DFT results

dimerized Ge(100) (2×1) fully covered by OH/H pairs, one per dimer, with the OH groups in line along one side of the row, surface Ge atom (bonded to O and 2 Ge, and to F of the adsorbate; 1.7 Å below the adsorbate-free surface's top heavy atom) beside reacted ClF3 (split into ClF (with no bond to the surface) and 2 × F (on Ge)), 0.78 nm⁻² coverage
functional: r2SCAN on r2SCAN+rVV10 geometries
remark: other products may be lower
Bader charge on Ge in the ground state: 1.18 e
Bader charge on core-ionised Ge, counting the hole's positive charge: 1.13 e